Computed values

| crystal | case | theory | remark | result |
|---|---|---|---|---|
| Cl-passivated Si(111) (one Cl per top-layer Si) after substitution of F for Cl at 2.6 nm⁻² | recoil ejection of SiF from the surface, SiF recoiling as a unit along the outward normal, bound to the surface by 3 Si–Si bonds, its Si initially 2.06 Å below the uppermost atom, 1.15 nm² supercell at 0 K | PBEsol on r2SCAN geometries | the same calculation in r2SCAN missed its lab check on differences between elements' cohesive energies | energy cost of removing a neutral SiF group with both fragment and surface held rigid 5.97 eV |
| bare Mo(100) surface | recoil ejection of Mo from the surface, out-of-plane outward kick to the highest-lying Mo, surface bonds 9 Mo-Mo, 0.79 nm² cell, T 0 K | r2SCAN+rVV10 on r2SCAN geometries | the same calculation in r2SCAN missed its lab check on differences between elements' cohesive energies | frozen-geometry removal energy E_rem of neutral Mo 6.76 eV |